polar orthorhombic HfO2 (space group 29) with cation-site Gd at 6.25% and compensating O vacancies on 1.56% of the O sublattice ((001) film at -2% biaxial strain, one quasi-random Hf30Gd2O63 cell, uniform polarization reversal with the polar and spacer layers swapping roles) was studied in DFT (LDA) (remark: the same calculation in r2SCAN+rVV10 missed its lab check; real films switch at far lower fields), where its E_c,int from the path's maximum slope, forward direction equals 13.7 MV/cm and its intrinsic coercive field from the maximum slope of the switching path, backward equals 9.2 MV/cm.
An In atom (neighbours O at 2.10, 2.10, 2.20, 2.21, 2.26 and 2.34 Å; nearest metal Ga at 3.08 Å; 4.64 Å from the defect) at an O vacancy holding one H (charge 0; as H on metal; the missing O was bonded to 1 In and 2 Ga; nearest metals Ga at 1.7 Å, In at 2.1 Å, Ga at 2.4 Å, In at 3.0 Å and Ga at 3.6 Å) in amorphous In-Ga oxide (In:Ga = 1:2) was studied in DFT (r2SCAN) (remark: a learned potential made the glass; it may ionize in a larger cell; this form is never the stable one in HSE06), where its s contribution to the local spin moment in the PAW sphere equals 0.003 electrons, its spin-up minus spin-down p occupancy of the atom's PAW sphere equals 0.002 electrons and its d-orbital spin population in the atom's PAW sphere equals 0.001 electrons.
the aqueous cleavage of the Si-N bond of Si(NH2)2(OH)-NHSiH3 (a cluster model of silicon nitride) by HF (2 further explicit waters, etchant at 1 mol/L, associative path) was studied in ωB97M-V/C-PCM//B3LYP-D4 (remark: this method missed its lab check), where its G_rel of the reactant complex (RC) at 25 °C, with the infinitely separated reactants set to zero equals 4.3 kJ/mol, its first transition-state free energy referenced to the reactants at infinite separation (silicon–oxygen bond formation, 25 °C) equals 22.8 kJ/mol, its Gibbs free energy of the first intermediate (adduct) relative to the separated reactants at 25 °C equals 9.5 kJ/mol, its G(INT2, adduct) − G(separated reactants) at 25 °C equals -4.4 kJ/mol, its Gibbs free energy change for forming the third intermediate (adduct) from the isolated reactants at 25 °C equals -26.7 kJ/mol and its G_rel (TS4, Si-F formation, 25 °C, zero at separated reactants) equals 9.3 kJ/mol.
Within DFT (r2SCAN), the Si-C pair (Si(Hf)–C(O)) in ferroelectric orthorhombic HfO2 (charge +4, at a 4-fold site of O, C1 symmetry, local vibrational mode: the highest of 5, mainly a stretch of O-C) (remark: its lab check passed, but had no case like this) is found to have a harmonic frequency ω of 1438 1/cm, a harmonic wavenumber ν̃ with the defect's carbon-12 atom replaced by carbon-13 of 1402 1/cm, a harmonic wavenumber for ²⁸Si → ³⁰Si isotopic substitution at the Si atom of the defect of 1437 1/cm and a harmonic frequency ω with an O atom 1.28 Å away from the defect's C labeled as ¹⁸O instead of ¹⁶O of 1416 1/cm.
The Zn-Y pair (Zn(Al)–Y(Al)) in sapphire (Al2O3) (charge +1, spin 1, about C1 symmetry, nucleus: O with 2 Al at 1.89 to 1.91 Å, 1 Zn at 2.05 Å and 1 Y at 2.12 Å, 2.61 Å from the atom with the most spin) was studied in r2SCAN on HSE06 geometries, where its Voronoi atomic spin population ρ equals 0.252 electrons.
Within DFT (r2SCAN), NbC (Fm-3m) (in tension along [111], other stresses relaxed) is found to have a minimum eigenvalue of the acoustic tensor at 10% tensile strain of 123.5 GPa.
WF6 on Cl-functionalized α-cristobalite SiO2(101) (4.9 Cl per nm²) (coverage 0.61 per nm², intact) was studied in rev-vdW-DF2//r2SCAN+rVV10 (remark: not checked against measurements), where its adsorption energy, defined as E(adsorbate/surface) − E(surface) − E(free adsorbate) equals -0.22 eV.
Within r2SCAN+rVV10, an isolated SnO2(100) slab of 3 cation planes built from the α-PbO2-like Pbcn phase (indexed on a 4.7 × 5.7 × 5.2 Å cell, bare) (remark: not checked against measurements) is found to have a γ_surf (mean of both faces) of 2.1 J m⁻², a formation energy from the bulk rutile polymorph (P42/mnm) of 1361.9 meV per cation, an E_rel of the parent bulk (ref. bulk rutile, P42/mnm) of 41.3 meV per cation and an unsigned vacuum potential jump ΔV_vac between opposite faces of 0.00 eV.
Within PBE0-D3(BJ)/SMD//B3LYP-D4, the breaking of the Nb-O bond in a cluster model of Nb2O5, NbO(OH)2-ONbO(OH)2, on reaction with H3PO4 in the aqueous phase (3 further explicit waters, etchant at 1 mol/L, a path on which the metal first binds the new group) (remark: this method missed its lab check; the metal has fewer neighbors than in many solids, so may react far more easily than its film; the metal may hold too few waters; ωB97M-V's barriers on metals are below measured ones; forms with a further bridge, which can be much lower, were left out) is found to have an effective activation Gibbs energy at 25 °C (maximum rise above the lowest preceding minimum, reactants included) of 30.5 kJ/mol and a per-bond log10 TST rate (rate in s⁻¹) for 1 M etchant at T = 25 °C of 7.4.
Within DFT (r2SCAN), Co diffusing by the vacancy mechanism in TiSi2 (#70) (starting from Co on Si's site and a vacancy of Si, whose lowest pair has Co moved to Ti's site, axes a < b < c) (remark: not checked against measurements; an upper bound; activation energies built on it missed their lab check) is found to have a migration energy along [1-10] of 1.06 eV, an upper limit on the migration energy for diffusion in all three dimensions of 1.09 eV and an E_saddle,max (solute hops) − E_min (solute–vacancy pair) of 0.92 eV.
gaseous MoF(OH) (name: fluoro(hydroxo)molybdenum) was studied in binary-encounter-Bethe (BEB) theory on G0W0 levels//ωB97X-D3(BJ) (remark: not checked against measurements), where its electron collisional ionisation rate coefficient in a Maxwellian plasma with kT_e = 2 eV equals 4e-16 m³/s, its electron collisional ionisation rate coefficient in a Maxwellian plasma with kT_e = 3 eV equals 2.6e-15 m³/s, its electron collisional ionisation rate coefficient in a Maxwellian plasma with kT_e = 5 eV equals 1.4e-14 m³/s and its electron collisional ionisation rate coefficient in a Maxwellian plasma with kT_e = 10 eV equals 6.5e-14 m³/s.
An O atom (neighbours Zn at 1.91 Å (which has 4 O), Zn at 1.93 Å (4 O), In at 2.11 Å (4 O); 2.7 Å from the defect) at interstitial H (charge -1; as H on metal; nearest metals Zn at 1.7 Å, In at 1.9 Å, Zn at 2.2 Å, Zn at 3.3 Å and In at 3.5 Å) in amorphous indium gallium zinc oxide with an atomic ratio of In:Ga:Zn = 5:1:6 was studied in LAK on r2SCAN geometries (remark: such values missed their lab check; a learned potential made the glass; usually not the lowest form at this charge), where its ¹⁷O quadrupolar coupling constant C_Q equals 4.10 MHz and its EFG asymmetry parameter η equals 0.33.
The N-Hf pair (N(O)–Hf(Zr)) in monoclinic ZrO2 (charge +2, spin 1/2, on the O site with 3 Zr at a mean 2.09 Å, about C1 symmetry, nucleus: Zr with 7 O at 2.07 to 2.31 Å, 3.15 Å from the atom with the most spin) was studied in DD-PBE0 on HSE06 geometries (remark: the isotropic part lacks core polarization), where its b(⁹¹Zr) (axial hf coupling, A∥ = a + 2b) equals -1.92 MHz.
Within HISS, Na on C's site in C (Fd-3m) (net spin 2 μB at charge +1 and 3 μB at charge 0, in a metastable form at charge +1) (remark: may be a broken-symmetry spin state; such values missed their lab check) is found to have a ΔE_rel at q = +1, initial geometry q = 0 of 0.07 eV, a Huang–Rhys factor for lattice relaxation after the charge-state change 0 → +1, evaluated in charge state +1 of 0.75, a ħω_eff, charge state q = +1, along the +1/0 configuration coordinate of 87 meV, a ΔE_rel at q = 0, initial geometry q = +1 of 0.06 eV, a Huang–Rhys factor for lattice relaxation after the charge-state change +1 → 0, evaluated in charge state 0 of 0.72 and a ħω_eff, charge state q = 0, along the +1/0 configuration coordinate of 85 meV.
the reaction Sc(cyclo[C(CH2)CHCHCHCH])(MeCp)* → Sc(MeCp)* + cyclo[C(CH2)CHCHCHCH]* on Sc/Si-terminated ScSi(010) (axes c < a < b) was studied in harmonic transition-state theory on optB88-vdW//rev-vdW-DF2 (remark: the same calculation in rev-vdW-DF2 missed its lab check on barriers; DFT didn't follow the whole path), where its lg(k_fwd/s⁻¹) at 200 °C equals -2.4, its lg(k_fwd/s⁻¹) at 300 °C equals 0.5, its lg(k_fwd/s⁻¹) at 400 °C equals 2.5 and its 300 °C reverse rate constant per site at unit coverages, log10(k/s⁻¹) equals 6.3.
Within HSE06 on r2SCAN geometries, SiC (#216) (in shear on (110) along [1-10], other stresses relaxed) (remark: the same calculation in r2SCAN missed its lab check; another distortion may set in much earlier) is found to have an ideal shear strength (estimated at the r2SCAN peak strain) of 45.3 GPa.
the gas-phase oxidative addition IrH(CO)3 + Si2H6 → IrH(SiH3)2(CO)3 was studied in r2SCAN-D4//ωB97X-D3(BJ) (remark: the same calculation in ωB97M-V missed its lab check on transition metals' reaction enthalpies), where its Δ_rH(298 K) equals -143.7 kJ/mol.
A C atom (bonded to 3 H and C; one of 2 alike) of gaseous acetone (isolated molecule) was studied in all-electron r2SCAN ΔSCF on r2SCAN+rVV10 geometries, where its C 1s BE shift from C with 4 bonded H neighbors in CH4 vapor equals 0.28 eV.
N on O's site next to Sn on In's site in InGaZnO4 (P2/m) (with its cations ordered, on the In site with 6 O neighbours at a mean 2.19 Å and the O site with 1 Ga + 3 In neighbours at a mean 2.15 Å, net spin 1 μB at charge +3 and 2 μB at charge +2, in a metastable form at charge +2) was studied in hybrid DFT (HSE06) (remark: it has rearranged away from the named sites; one charge is never the lowest (negative U); the pair isn't bound at some charges), where its mass-weighted lattice relaxation ΔQ between the +3 and +2 charge states equals 7.22 amu^½ Å and its maximum atomic displacement between charge states +3 and +2 equals 0.62 Å.
Within r2SCAN + harmonic transition-state theory, an As dangling bond (back-bonded to two Ga and one Al) near the Al2O3/As-terminated GaAs(001) interface (1.0 Å into the GaAs from interface 2, the lower As-terminated (001) face of GaAs against Al2O3, total charge 0, reaction: As-H → bare As + H on a nearby anion) (remark: one path at one site in one model; only H's modes are counted; no tunnelling; not checked against measurements) is found to have a ratio of forward rate constants for H and D, k_f(H)/k_f(D), at 125 °C of 1.9, a ratio of forward rate constants for H and D, k_f(H)/k_f(D), at 400 °C of 1.7, a k_r,H/k_r,D at 125 °C of 4.4 and a k_r,H/k_r,D at 400 °C of 2.5.
Within DFT-PBEsol, zinc and silicon co-doped Al0.67Sc0.33N, rocksalt phase, at 8.33% and 8.33% of the cation sites, respectively (stress-free, one quasi-random Al24Sc16Si4Zn4N48 cell) (remark: the same calculation in r2SCAN+rVV10 missed its lab check) is found to have a relative energy with respect to the wurtzite phase of 108.3 meV per formula unit.
gaseous Ti(NEt2)4 (name: tetrakis(diethylamido)titanium) was studied in G0W0@ωB97X-D3(BJ)//ωB97X-D3(BJ) (remark: not checked against measurements), where its binding energy of occupied level 1 counted down from the HOMO, degenerate levels counted once equals 7.4 eV, its binding energy of occupied level 2 counted down from the HOMO, degenerate levels counted once equals 8.2 eV, its binding energy of occupied level 3 counted down from the HOMO, degenerate levels counted once equals 10.2 eV, its binding energy of occupied level 4 counted down from the HOMO, degenerate levels counted once equals 10.3 eV, its binding energy of occupied level 5 counted down from the HOMO, degenerate levels counted once equals 10.6 eV and its binding energy of occupied level 6 counted down from the HOMO, degenerate levels counted once equals 11.8 eV.
a free-standing (001) film of 6 cation layers cut from monoclinic (P21/c) HfO2 (2×1 cell, bare, doped with 1 Y for Hf and 1 interstitial H per 53 Å² cell, dopants in the outermost cation layer) was studied in one-shot HSE06 on r2SCAN+rVV10 orbitals and geometries (remark: the same calculation in r2SCAN+rVV10 missed its lab check), where its segregation energy relative to the middle of the film (negative = favorable) equals -2.034 eV per Y.
Within optB88-vdW//rev-vdW-DF2, Zn(C2H5)Cl* → Zn(C2H5)* + Cl* on Co(0001) (remark: the same calculation in rev-vdW-DF2 missed its lab check; no saddle, as the path falls straight to the products; a reactant or product has no intact minimum) is found to have an energy of the highest point on the proposed path relative to the gas-phase reactant of -1.08 eV.
Within HISS, an ordinary O atom close to the interface between Si4O5N2 and the underlying Si(001) (0.6 Å into the Si from interface 2, total charge +1, reaction: H in a bond of the channel → H on the interface's O) (remark: one path at one site in one model; an end point may not be fully relaxed; more than one step, with one saddle converged; the path dips below its end; not checked against measurements) is found to have a reverse barrier of 1.68 eV.
A Zn atom (neighbours O at 1.95, 1.96 and 2.02 Å; H at 1.62 Å; nearest metal Zn at 2.65 Å; 1.62 Å from the defect) at an O vacancy holding one H (charge -1; as H on metal; the missing O was bonded to 3 Zn; nearest metals Zn at 1.7 Å, Zn at 1.7 Å, Zn at 2.8 Å, Zn at 3.1 Å and In at 3.1 Å) in amorphous In-Zn mixed oxide with a molar In-to-Zn ratio of 1:2 was studied in LAK ΔSCF on r2SCAN geometries (remark: not checked against measurements; a learned potential made the glass; it may ionize in a larger cell; metals trap two of the electrons, and in HSE06 such forms are almost never as stable as charge +1; includes a lasting rearrangement of the glass; without the cell's charged background, about 0.2 eV higher per unit of positive charge), where its E_B(Zn 2p) − ⟨E_B(Zn 2p, defect-free film)⟩ equals 0.14 eV.
Within ωB97M-V/SMD//B3LYP-D4, the aqueous cleavage of the Si-C bond of SiF3-CH2Cl (a cluster model of a low-k film, as made or after a plasma) by F⁻ (3 further explicit waters, etchant at 1 mol/L, associative path) (remark: this method missed its lab check) is found to have an electronic energy of INT1 (adduct) relative to the isolated reactants of -94.6 kJ/mol, an electronic energy of TS2 (Si–O bond formation) relative to separated reactants of -77.9 kJ/mol, a ΔE_el(separated reactants → adduct IM2) of -96.9 kJ/mol, a relative electronic energy of TS3 (Si–C scission with H transfer, separated reactants = 0) of 19.0 kJ/mol and a ΔE_elec of the product complex vs. separated reactants of -198.0 kJ/mol.
Within PBEsol on HSE06 geometries, Zr on Al's site next to interstitial N in wurtzite AlN (P63mc) (charge +1, spin 1/2, about C1 symmetry, nucleus: Al with 4 N at 1.85 to 1.87 Å, 2.7 Å from the atom with the most spin) is found to have an e²qQ/h of ²⁷Al of 8.35 MHz and a Voronoi atomic spin population ρ of 0.028 electrons.
Within r2SCAN+rVV10, the band of the rock of CH3 bonded to N (the highest in wavenumber of 3 such; one mode per cell) at the reacting site after the step SiMe3(NMe2) → SiMe3* + NMe2* on bare W(110) (1.1 nm² cell) (remark: such values missed their lab check in r2SCAN+rVV10; the product may have lower forms) is found to have a harmonic frequency ω of 1188 1/cm and a harmonic wavenumber after deuteration (H → D) of 1057 1/cm.
inward migration of oxygen at the Si/Ti-terminated (210) surface of TiSi (axes b < c < a, 1.0 O atoms/nm², from its most stable site on the surface to that up to 2.15 Å deep) was studied in r2SCAN+rVV10 + harmonic transition-state theory on rescaled rev-vdW-DF2 geometries and vibrations (remark: not checked against measurements), where its log₁₀(k/s⁻¹) at 200 °C equals -10.0, its log₁₀(k/s⁻¹) at 300 °C equals -6.0 and its log₁₀(k/s⁻¹) at 400 °C equals -3.3.
Within r2SCAN with a full core hole, an O atom (neighbours Zn at 1.92 Å (which has 4 O), Zn at 1.94 Å (5 O), Zn at 1.97 Å (5 O), Zn at 2.01 Å (5 O)) in amorphous indium gallium zinc oxide with an atomic ratio of In:Ga:Zn = 1:3:6 (defect-free, quenched sample 5, 1 eV broadening, energy scale calibrated to ZnO's measured peak) (remark: not checked against measurements; a learned potential made the glass) is found to have an O K-edge σ_abs at peak 1 of 2 of 1.01 Mb and an O K-edge XANES peak height (absolute cross section, 2nd of 2 peaks) of 0.62 Mb.
The recoil ejection of AlF from the surface of initially bare Al(111), then modified (added F: 21.8 per nm²) (kick along the outward normal to the group AlF as a whole with ligands that it shared with its neighbours, which has 3 Al-Al, 5 Al-F and 1 F-Al bonds to the surface and whose Al lies 1.01 Å below the highest atom, 0.83 nm² cell at 0 K, one trajectory after a recoil of 12.74 eV, the departing fragment being the kicked atoms with any ligands that hung on them, less any that have broken away) was studied in r2SCAN molecular dynamics, where its restoring force on the departing fragment at 85.7 fs equals 2.05 eV/Å, its restoring force on the departing fragment at 111.96 fs equals -0.22 eV/Å, its restoring force on the departing fragment at 137.9 fs equals 1.46 eV/Å, its restoring force on the departing fragment at 163.4 fs equals -5.08 eV/Å and its restoring force on the departing fragment at 187.22 fs equals 4.33 eV/Å.